{"formula": "rhombohedral TaMn2Fe6", "sg": "R-3", "xc": "r2SCAN meta-GGA", "average volume per atom [Å³/atom]": 13}
{"formula": "triclinic AuTaSbS5", "sg": "P-1", "xc": "r²SCAN+rVV10", "average volume per atom [Å³/atom]": 22}